Simulation summary

Compound; Space group; System; Functional; Remark; Result
β-trisilicon tetranitride; -; Ti-H pair (Ti_Si–H_i), net spin 1 μB at charge -2 and 0 μB at charge -3, in a metastable form at charge -2; HISS; "a lower electronic state was found; the pair isn't bound at some charges; such values missed their lab check"; "vertical defect-to-conduction-band transition energy, initial charge -3 1.91 eV; vertical emission energy for recombination of a valence band hole with the defect in charge state -3 4.72 eV"
β-Ga2O3; C2/m; N on O's site next to a vacancy of Ga, on the Ga site with 4 O neighbours at a mean 1.84 Å and the O site with 3 Ga neighbours at a mean 1.87 Å, net spin 0 μB at charge -2 and 1 μB at charge -3; DD-r2SCAN; "one charge is never the lowest (negative U); a lower electronic state was found; the pair isn't bound at some charges; such values missed their lab check"; vertical defect-to-conduction-band transition energy, initial charge -3 4.40 eV